Computed values

[DFT-HSE06] CaNi4Sb2 (P4_2/mnm), (100) slab, 11.3 Å film: computed band gap Eg = 0.00 eV